First-principles data

* single Al adatom on α-cristobalite SiO2(101) with 2.4 OSiMe3 and 2.4 OH per nm², unreacted with the surface: rev-vdW-DF2 (remark: the same calculation in r2SCAN+rVV10 missed its lab check; may include a change of the surface itself; an atom lies within the surface) energy released on adsorbing a free atom from vacuum (positive if exothermic) 0.78 eV
* bare monoclinic HfO2(001), surface Hf atom (bonded to 4 O, and to 2 O of the adsorbate; 0.8 Å below the adsorbate-free surface's top heavy atom) beside reacted H2O2 (split into HO2 (on Hf) and H (on O)), coverage 0.95 per nm²: r²SCAN+rVV10 (remark: the surface is metastable, as it has a lower form; other products may be lower) shortest Hf–O bond length 1.94 angstrom, maximum Hf–O bond length 2.19 angstrom, shortest surface–adsorbate Hf–O distance 2.09 angstrom, longest Hf–O bond length to the adsorbate 2.23 angstrom
* germanium (Ge), $\mathrm{Au_{Ge}}$ defect, at the measured lattice, charge -2, spin 1/2, about Cs symmetry, nucleus: Ge with 4 Ge at 2.45 to 2.46 Å, 7.94 Å from the atom with the most spin, mean of 2 alike: PBEsol on HSE06 geometries (remark: not a gapped ground state in this method; sensitive to the k-mesh; the isotropic part lacks core polarization) isotropic hyperfine coupling A$_{iso}$ of the ⁷³Ge nucleus -5.70 MHz, anisotropic ⁷³Ge hyperfine coupling constant b (A∥ = a + 2b) -0.99 MHz
* Ge–O cleavage reaction GeF$_{3}$–OSi(OH)$_{3}$ + HF + H$_{3}$O⁺ in water (germanium silicate cluster model), 3 further explicit waters, etchant at 1 mol/L, its parts already together, associative path: PBE0-D3(BJ)/SMD//B3LYP-D4 (remark: this method missed its lab check) Gibbs free energy of the reactant complex relative to the separated reactants at 25 °C 16.3 kJ/mol, relative free energy ΔG of the adduct IM1 at 25 °C (separated reactants taken as zero) -15.1 kJ/mol, ΔG of TS2 vs. separated reactants (Ge–O formation, 25 °C) 8.4 kJ/mol, ΔG(separated reactants → adduct Int2) at 25 °C -15.1 kJ/mol, ΔG(separated reactants → H-transfer TS3) at 25 °C -11.7 kJ/mol, Gibbs energy of the third reaction intermediate (adduct) minus the summed Gibbs energies of the individual reactants at 25 °C -16.7 kJ/mol
* layered hexagonal (held flat) AlN with Ca on 8.33% of the cation sites and Ti on 8.33% of the cation sites, clamped to the wurtzite phase's (0001) plane at -2% biaxial strain, one quasi-random Al40Ca4Ti4N48 cell: DFT (r2SCAN) (remark: not checked against measurements) total energy relative to the wurtzite-structure film 528.4 meV per formula unit
* a shorted capacitor of polar (Pca21) Hf0.5Zr0.5O2 (001) between Ag(110) electrodes, 8 cation planes thick, ordered alloy, fcc Ag strained to fit the film, abrupt single-domain model, polarization counted from cubic fluorite: PBEsol with a finer k-mesh on r²SCAN+rVV10 geometries (remark: the same calculation in r2SCAN+rVV10 missed its lab check; the electrode is strained by up to 6.8%; an electrode reconstructed; includes any change in the interface's bonding) n-type SBH difference between polarization states (away from minus toward the electrode) 0.48 eV
* CuAu-ordered Ga$_{0.5}$Al$_{0.5}$As, $\mathrm{K_{Al}}$ defect, an ordered alloy, with the pure elements as reservoirs: hybrid DFT (HSE06) (remark: not checked against measurements) favored charge state for the Fermi level at the gap center -1 e, E$_{f}$(q = 0, E$_{F}$ = E$_{VBM}$) 4.24 eV, E$_{f}$(q = -1, E$_{F}$ = E$_{VBM}$) 4.88 eV, E$_{f}$(q = -2, E$_{F}$ = E$_{VBM}$) 5.86 eV
* AlN (P63mc) with O on 1.39% of the N sites (6.7×10²⁰ cm⁻³), periodic array of neutral dopants, at the undoped r2SCAN lattice, no spin-orbit coupling: DFT (r2SCAN) (remark: the same calculation in HSE06 missed its lab check; the Fermi level is uncertain; the sampled k-points may miss some valleys) E$_{F}$ relative to the VB edge 5.465 eV, optical band gap widening 0.662 eV
* O dangling bond (backed by one Si) with added F near the interface of SiO2 on the polar faces of 4H-SiC, 3.3 Å into the amorphous SiO2 from interface 1, the Si face, (0001), of 4H-SiC against SiO2: hybrid DFT (HSE06) (remark: one site in one model; a metastable level; a lower structure may be missing; the passivant doesn't stay bonded at the defect; the defect moves or rebonds away from this site; a nearby site is lower; a lower state of another sort isn't counted; its depth differs with its charge; this method missed its lab check) Fermi level above the 4H-SiC VBM at which charge states +1 and 0 have equal formation energy 1.43 eV, Fermi level above the 4H-SiC VBM at which charge states 0 and -1 have equal formation energy 1.26 eV
* AbC BcA parallel bilayer, CdI$_{2}$-type ZnBr$_{2}$ on SnSe$_{2}$, sites lettered from the bottom, anions in capitals, strained to a common lattice: DFT (LDA) (remark: not checked against measurements) vacuum-aligned VBM (upper-side vacuum) -5.861 eV, E$_{C}$ − E$_{vac}$,top -5.282 eV
* reaction of [Zr(OH)$_{4}$(H$_{2}$O)$_{2}$] with C$_{5}$H$_{9}$NO$_{2}$ in water to give [Zr(C$_{5}$H$_{8}$NO$_{2}$)(OH)$_{3}$(H$_{2}$O)] and 2 H$_{2}$O, ligand, in any protonation state: L-prolinate: ωB97M-V/SMD//B3LYP-D4 with 12 explicit outer waters plus a DLPNO-CCSD(T) correction found without them (remark: not checked against measurements, and ωB97M-V/SMD's mean absolute error on binding constants is 2.5 log units) decimal logarithm of the equilibrium constant K at 25 °C 1.4
* InN(0001) with H background coverage around the reaction site, reaction H2(g) + C2H5* → H* + C2H6(g) (exchange with a surface group; the molecule's H atom bonds to the surface group's C atom, and the rest of the molecule stays on the surface) at a surface In atom, H on three top atoms in four, a neighbouring In bears H, 1.30 nm² cell: rev-vdW-DF2//r²SCAN+rVV10 (remark: not checked against measurements) transition-state energy relative to the adsorbed state 0.99 eV, ΔE$_{TS}$ with reactants at infinite separation as reference 0.86 eV, activation energy of the reverse reaction starting from the adsorbed products 1.36 eV
* 2nd TS of Al-As scission in AlAs wet etching (etchant HCl, water solvent, cluster model AlCl2(H2O)-AsH2), 3 further explicit waters, etchant at 1 mol/L, its parts already together, a path on which the metal first binds the new group; at this point: Al-Cl forms: ωB97M-V/SMD//B3LYP-D4 Wiberg bond order between the central Al and the leaving As 0.52, central Al atomic charge (IAO) 1.02 e, partial charge on the leaving arsenic from intrinsic atomic orbital analysis 0.31 e, Wiberg bond index of the forming Al–Cl bond 0.19
* β-Si3N4(0001) with 6.0 NH2 and 6.0 NH per nm², reaction N-H* + SiHCl3 → N-SiHCl2* + HCl (first ligand exchange), 1.50 nm² cell: ωB97M-V//r²SCAN+rVV10 (remark: r2SCAN+rVV10 missed its lab check on barriers; a lower path may exist) transition-state energy relative to the adsorbed state 0.60 eV, energetic span of the reaction path, desorption included (largest rise from any state to a later one) 0.60 eV
* wurtzite AlN (space group P63mc), Sb on N's site, charge -1, spin 1/2, about Cs symmetry, nucleus: Al with 4 N at 1.86 to 1.93 Å and 1 Al at 2.63 Å, 2.63 Å from the atom with the most spin, mean of 2 alike: hybrid DFT (HSE06) (remark: the isotropic part lacks core polarization) ²⁷Al principal hyperfine constant A$_{ii}$ (smallest in magnitude) 0.23 MHz, principal ²⁷Al hyperfine coupling of second-largest magnitude 0.30 MHz, aluminum-27 A-tensor principal value with the largest magnitude 26.2 MHz
* gallium(III) nitride (GaN), nearest-neighbor $\mathrm{B_{Ga}}$–$\mathrm{Zn_{Ga}}$ pair, charge 0, spin 1/2, about C1 symmetry, nucleus: N with 3 Ga at 1.93 to 1.94 Å, with the most spin: DD-PBE0 on HSE06 geometries a$_{iso}$(¹⁴N) 28.8 MHz, axial part b of the ¹⁴N hyperfine interaction (A∥ = a$_{iso}$ + 2b) 36.9 MHz, quadrupolar coupling constant C$_{Q}$ for nitrogen-14 4.35 MHz, net unpaired spin inside the atomic Voronoi polyhedron 0.804 electrons